Simulation summary

## LaScRhSi2 (I-4m2), v_{Rh}^{×}, 25-atom cell
r²SCAN+rVV10 results
N(E) within ~0.4 eV of EF: 0.410 states/eV per atom

## GaAl3As4 (P3m1), neutral Ga-on-As antisite (site 4 of 4), 32-atom cell, from the pure elements
DFT (r2SCAN) results
remark: doubtful
E_form: 3.08 eV

## CrB-type ScSi
SG4 results
N(E) within ~0.4 eV of EF: 0.531 states/eV per atom

## YV4Fe8 (I4/mmm), Ta_{V}, 1 in 8
DFT (r2SCAN) results
remark: doubtful
N(E) within ~0.4 eV of EF: 0.771 states/eV per atom
spin polarization ratio near the Fermi energy: -2.90 %
total spin moment ms of the cell: 21.35 μB
max. atomic spin moment ms: 2.309 μB

## MgMo2Si2 (P4/mbm), Ta_{Mo}, 1 in 12
HLE17 results
N(E) within ~0.4 eV of EF: 0.277 states/eV per atom

## ordered Cs0.6Li0.4Br (Cm), Se_{Br} (3-fold site), 1 in 15
DFT (r2SCAN) results
unit-cell edge length a: 7.484 Å
unit-cell edge length b: 25.46 Å
c lattice constant: 4.411 Å
avg. dopant–NN distance (3 neighbors): 2.595 Å
relative change in volume per atom: -0.216 %

## IrZn2Ge (P6_3/mmc), (0001) surface, 16.4 Å film
r²SCAN+rVV10 results
vacuum work function: 3.92 eV

## Ba2Pt2Al (R-3m), (11-20) surface, 8.7 Å film
HISS results
N(E) within ~0.2 eV of EF: 0.597 states/eV per atom